ωB97X-D3(BJ) run on gaseous Zr(SiH3)(NMe2)3⁻, doublet, anion of: tris(dimethylamido)(silyl)zirconium finished: lowest Hirshfeld spin population on one dimethylamido ligand = 0.03, highest Hirshfeld spin population on one dimethylamido ligand = 0.08